With PET-OMat-S (machine-learned potential), we obtain for Sc4RuNi (space group #97) (pressurized to 4 GPa) a GH of 25.30 GPa, a modulus of elasticity (Hill average) of 69.87 GPa, an elastic tensor component C11 of 135.6 GPa, an elastic tensor component C12 of 100.6 GPa, an elastic tensor component C13 of 59.72 GPa and an elastic tensor component C33 of 169.2 GPa. Calculations on MoPd2Ag (space group P4/mmm) (at 16 GPa) with hybrid DFT (HSE06) yield a volume per atom of 14.8 Å³/atom. Calculations on Ti3WRu3Co (space group #99) with DFT (PBEsol) yield a computed E_gap of 0.00 eV. Calculations on Tl2MnSnTe4 (space group #121) (-2% equibiaxial strain in (001)) with PBEsol+DMFT yield a long-time d-shell moment in the paramagnet (maximum over sites) of 4.799 μ_B and a largest unscreened (instantaneous) d-shell local moment of 4.821 μ_B.